{"formula": "A-La₂O₃", "case": "Zr_La–F_O complex, lowest-energy structure taken separately for each charge", "xc": "HSE06", "remark": "not checked against measurements", "defect relaxation volume for q = 0 [Å^3]": 0.6, "slope of the defect formation energy versus biaxial strain in the (001) plane (tensile positive) for charge state 0 [meV/%]": -29, "rate of change of the formation energy with uniaxial-stress tensile strain along [100], q = 0, lowest value over orientations [meV/%]": -51, "highest slope of formation energy vs. tensile strain among defect orientations, uniaxial stress along [100], charge 0 [meV/%]": 32}
{"formula": "gaseous NbO(OH)", "case": "name: hydroxooxoniobium", "xc": "binary-encounter-Bethe (BEB) theory on G0W0 levels//ωB97X-D3(BJ)", "remark": "not checked against measurements", "total electron-impact ionization cross section at 50 eV [Å²]": 8.78, "total electron-impact ionization cross section at 70 eV [Å²]": 9.31, "total electron-impact ionization cross section at 100 eV [Å²]": 9.19, "total electron-impact ionization cross section at 200 eV [Å²]": 7.54, "total electron-impact ionization cross section at 500 eV [Å²]": 4.57, "total electron-impact ionization cross section at 1000 eV [Å²]": 2.81}
{"formula": "TiTaN₂", "sg": "I4₁/amd, No. 141", "case": "H trapped at a vacancy of Ta", "xc": "r2SCAN+rVV10 on rescaled r2SCAN geometries", "remark": "not checked against measurements; the real crystal is probably full of vacancies, unlike this ideal one; the lone vacancy reconstructs, with one Ti atom moved from its own site to a site of Ta", "base-10 logarithm of the number of vacancies per host atom needed to bind half of the hydrogen atoms at 100 °C": -13.5, "base-10 logarithm of the number of vacancies per host atom needed to bind half of the hydrogen atoms at 400 °C": -7.7, "base-10 logarithm of the number of vacancies per host atom needed to bind half of the hydrogen atoms at 800 °C": -5.0}
{"formula": "OH-terminated AlN(0001) with H₂O replacing OH on one in four of the top Al atoms", "case": "Cl atom (bonded to Si; accepting 2 H bonds from O; one of 2 alike) of intact adsorbed SiH2Cl2, coverage 1.00 × 10¹⁴ cm⁻²", "xc": "PBEsol ΔSCF on r2SCAN+rVV10 geometries", "remark": "its lab check passed, but had no case like this; the slab has an unscreened polarization field; the surface is metastable, as it has a lower form; the slab's own field lowers the top's lines by roughly 0.55 eV against the substrate's; at best metastable, as a reacted form is lower; a bond of the surface opens", "binding energy Eb of the chlorine 2p3/2 level with respect to the vacuum level of the surface without adsorbates (calibrated to one measured line) [eV]": 203.24}
{"formula": "splitting in aqueous solution, by the F⁻ anion with the NH₄⁺ cation, of the Si–N bond in the Si(NH₂)₂(OH)-N(SiH₃)₂ cluster used to model silicon nitride", "case": "1 M pre-complexed etchant, +3 explicit H2O, associative route", "xc": "ωB97M-V/C-PCM//B3LYP-D4", "remark": "this method missed its lab check; the change with temperature is unreliable; probably overstates the barrier, as another protonated group would leave first; ωB97M-V's Si-N barriers are far below those from measured etch rates", "log10 of the Eyring rate constant per bond (s⁻¹) at 80 °C and 1 M preassociated etchant": 1.5}
{"formula": "amorphous In-Ga-Zn oxide (In:Ga:Zn = 3:1:2)", "case": "O atom (bonded to 3 In and 1 Zn; 2.91 Å from the defect) at interstitial H (charge -1; as a hydroxyl; nearest metals Ga at 2.3 Å, Zn at 2.6 Å, In at 2.7 Å, Ga at 2.8 Å and In at 2.8 Å)", "xc": "r2SCAN", "remark": "such values missed their lab check; a learned potential made the glass; it may ionize in a larger cell; metals trap two of the electrons, and in HSE06 such forms are almost never as stable as charge +1", "C_Q (e²qQ/h) of ¹⁷O [MHz]": -3.06, "EFG tensor asymmetry": 0.32}
{"formula": "reaction Ti(CH3CH(CH3)O)2* → Ti(CH3CH(CH3)O)(CH3C(CH3)O)* + H* on Si/Ti-terminated C54-TiSi2(131) (axes a < b < c)", "xc": "harmonic transition-state theory on RPBE//rev-vdW-DF2", "remark": "the barrier may be too low, as DFT didn't follow the whole path", "log10 kf(200 °C) in s⁻¹": 2.1, "log10 kf(300 °C) in s⁻¹": 3.9, "log10 kf(400 °C) in s⁻¹": 5.2, "log10 of the reverse rate constant in s⁻¹ at 300 °C, per site at unit coverages": 7.8}
{"formula": "InGaZnO₄", "sg": "P2/m, No. 10", "case": "Zn_Ga–W_In complex, cations ordered, In site, first shell of 6 O with mean distance 2.19 Å, m_tot = 0 μB at q = +2 and 1 μB at q = +1", "xc": "HISS", "remark": "such values missed their lab check", "photoluminescence linewidth at 0 K for recombination of a valence-band hole with the defect in charge state +1 [eV]": 0.39}